Task: estimate the r2SCAN result for CaMnFeP2 (I-4m2).
Answer: asymptotic Curie temperature -1600 K

Q: What does r2SCAN give for the 119Sn Mössbauer parameters of Ba8Sn2Bi (C2/m, #12)?
A: The QS(Sn) is -0.48 mm/s, the electric field gradient Vzz at Sn is 5.74 ×10²¹ V/m² and the tin electric field gradient (EFG) asymmetry parameter is 0.14.

Q: What does r2SCAN+SOC give for MnFeNi4 (C2/m, #12)?
A: The manganese orbital moment m_orb for the [1 0 0.27] spin direction is 0.016 μ_B, the iron orbital moment m_orb for the [1 0 0.27] spin direction is 0.054 μ_B, the manganese orbital moment m_orb for the [0.10 0 1] spin direction is 0.014 μ_B and the iron orbital moment m_orb for the [0.10 0 1] spin direction is 0.045 μ_B.

Task: estimate the r2SCAN+rVV10 result for Cu2HgGeTe2Se2 (C2, #5).
Answer: abs(CQ) for Hg 66.8 MHz, highest nuclear quadrupole resonance frequency of mercury 34.1 MHz and germanium electric field gradient (EFG) asymmetry parameter 0.19

Task: estimate the r2SCAN result for CsRb3Hg2Pb2 (Pm, #6).
Answer: abs(CQ) for Hg 511 MHz and highest nuclear quadrupole resonance frequency of mercury 261 MHz

Task: estimate the r2SCAN result for the 197Au Mössbauer spectrum of Rh2AuGa2 (P4/mbm).
Answer: QS(Au) 0.06 mm/s, electric field gradient Vzz at Au 0.61 ×10²¹ V/m² and gold electric field gradient (EFG) asymmetry parameter 0.00

Task: estimate the r2SCAN+SOC result for Sc6FeIn2 (P-62m, #189).
Answer: MAE density -0.075 MJ/m³ and magnetocrystalline anisotropy energy -0.094 meV per magnetic atom

Task: estimate the r2SCAN result for the 193Ir Mössbauer spectrum of SrIrAl4Si2 (P4/mmm).
Answer: QS(Ir) -1.17 mm/s, electric field gradient Vzz at Ir -7.56 ×10²¹ V/m² and iridium electric field gradient (EFG) asymmetry parameter 0.00

Task: estimate the r2SCAN result for Sr2CoInO5 (Cmc21).
Answer: minimum magnon velocity v_min 0.45 km/s

Task: estimate the r2SCAN+rVV10 result for CsRbPuBr6 (P-31c, #163).
Answer: calculated band gap including spin-orbit coupling 0.95 eV

Q: What does r2SCAN give for Ba6Pt2AgAu (R3, #146)?
A: The electric field gradient Vzz at Au is -3.56 ×10²¹ V/m², the gold electric field gradient (EFG) asymmetry parameter is 0.00, the abs(CQ) for Au is 47.1 MHz and the highest nuclear quadrupole resonance frequency of gold is 23.6 MHz.

Q: What does r2SCAN give for Ca2LaIr2 (Immm)?
A: The abs(CQ) for La is 33.6 MHz, the highest nuclear quadrupole resonance frequency of lanthanum is 6.89 MHz, the electric field gradient Vzz at Ir is 19.3 ×10²¹ V/m², the iridium electric field gradient (EFG) asymmetry parameter is 0.49, the abs(CQ) for Ir is 381 MHz and the highest nuclear quadrupole resonance frequency of iridium is 198 MHz.

Task: estimate the r2SCAN result for Y3GeN (Cmcm, #63).
Answer: abs(CQ) for N 0.388 MHz and highest nuclear quadrupole resonance frequency of nitrogen 0.375 MHz

Q: What does r2SCAN give for amorphous indium-antimony-selenium (7 at.% In, 21 at.% Sb and 72 at.% Se)?
A: The static relative permittivity εr is 16.970.

Q: What does r2SCAN with HSE06 band edges give for IrSi/AlGaN2(0001) (remark: this method failed its lab check)?
A: The Schottky barrier Φn is 0.83 eV.

Q: What does r2SCAN with HSE06 band edges give for substitutional S on the F site in perovskite KMgF3 (Pm-3m, #221) (optimal growth conditions for forming the defect) (remark: further charges may be stable)?
A: The formation energy E_f of the defect with charge +3 for a Fermi level at the top of the valence band is -3.13 eV, the formation energy E_f of the defect with charge +2 for a Fermi level at the top of the valence band is -1.57 eV and the formation energy E_f of the defect with charge +1 for a Fermi level at the top of the valence band is 0.26 eV.